Simulation summary

Formula	Space group	Theory	Plasma frequency ωp [eV]	Fermi-surface rms average of vF [×10⁵ m/s]	Product of electrical resistivity ρ and carrier mean free path λ [×10⁻¹⁶ Ω m²]	Lowest free-carrier plasma energy [eV]	Maximum plasma frequency [eV]	ρλ product along the best axis [×10⁻¹⁶ Ω m²]
PdAgZn6	P-6m2	r2SCAN meta-GGA	8.27	12.0	8.91	8.06	8.69	8.20
monoclinic SrEu2Al2Ge4	C2/m	r2SCAN meta-GGA	0.95	2.57	161	0.70	1.25	105
Ca2CoC	I-42d	r2SCAN meta-GGA	0.52	1.56	300	0.47	0.54	276
Ni2PdPtTe6	R3	r2SCAN meta-GGA	2.86	4.06	26.2	2.76	2.91	25.4